| Formula | System | Theory | Remark | Result |
|---|---|---|---|---|
| gas-phase ion-pair formation e⁻ + ScCp2Br → ScCpBr⁺ + Cp⁻ + e⁻ | - | ωB97M-V//ωB97X-D3(BJ) | not checked against measurements | thermodynamic threshold (T = 0 K) 8.46 eV |
| an N vacancy near the interface of Si3N4 on Si(001) | 2.3 Å into the amorphous Si3N4 from interface 2, at a site bonded to 3 Si | TASK | one site in one model; includes a wider rearrangement of the stack; the carrier is trapped on other atoms nearby; its rebonding leaves an atom further out short of a bond; the same calculation in HSE06 missed its lab check | effective Hubbard correlation energy U of the defect at charge 0 0.17 eV |